First-principles data

Si(111) with a ScCu overlayer by r2SCAN with HSE06 band edges (remark: this method failed its lab check) → electron barrier 0.19 eV, hole barrier 0.93 eV
InAlAs2(001) with a HfGe overlayer by r2SCAN → interface energy 0.59 J/m²
orthorhombic W2C(101) on a cubic CsBr(110) substrate by r2SCAN+rVV10 → shortest distance across 2.61 Å, interface dipole 2.41 eV
TiSi(001)/Si(111) interface with Sn substituted for Si, sheet concentration of 0.49×10¹⁴ atoms/cm² by r2SCAN (remark: the contact is strongly strained; an idealized interface; this method failed its lab check) → segregation energy (from the interior of Si) -0.46 eV, segregation energy (from the interior of TiSi) -1.16 eV
1L Sb2Te3/Mo(100) by r2SCAN+rVV10 with HSE06 band edges (remark: the sheet didn't stay whole; this method failed a lab check: a barrier's change between two contacts, against spectra) → electron barrier -0.22 eV, hole barrier 0.954 eV
amorphous Mg0.6Sc0.4O1.2 on GaN by r2SCAN (remark: a learned potential made the glass) → insulator density 3.260 g/cm³, insulator's optical permittivity 3.437
largely disordered BeW on amorphous Al2O3 with 4.5 O/nm² between them by r2SCAN (remark: a learned potential made the glass; this method failed its lab check) → effective work function 4.412 eV
Bi2Te2Se on GaS by r2SCAN+rVV10 with HSE06 band edges (remark: this method failed a lab check: barrier for holes) → hole barrier from the lower sheet into the upper -1.156 eV